Calculated properties

formula; space group; case; theory; remark; surface formation energy [J m⁻²]
GaAl4N5 (gallium aluminum nitride); I-4; (100) surface plane, 10.4 Å thin film; r2SCAN meta-GGA; -; 4.37
ScFe6Ge4; R-3m; (0001) surface, 13.1 Å film; PET-OMat-S (machine-learned potential); not the ground state; 1.32
dizirconium carbide(11-20) surface; R-3m; 5.0 Å thin film; MS0; doubtful: it includes the strain energy of another functional's geometry; 2.45
Ba5Ag; P4/mmm; (101) surface, 8.1 Å film; MACE-MPA-0 (machine-learned potential); -; 0.27